1. *CH₃CHC(O)CHCHCHC → *CH₃CHC(O)CCHCHC + *H over Ir(111): rev-vdW-DF2 (remark: not checked against measurements) reaction energy at infinite separation of the adsorbed species 0.22 eV
2. the reaction CHCCH* + O* → CHCC* + OH* on Mo(321): rev-vdW-DF2 (remark: not checked against measurements) reaction energy at infinite separation of the adsorbed species 0.29 eV